r²SCAN+SOC predicts that CaTaGe [P4/nmm] (remark: doubtful: it includes the strain energy of another functional's geometry) has a formation energy per atom of -0.48 eV/atom.

PET-MAD-S 1.6+D3(BJ) (machine-learned potential) gives CuInSnTeSe3 [P1] a formation energy per atom of -0.43 eV/atom.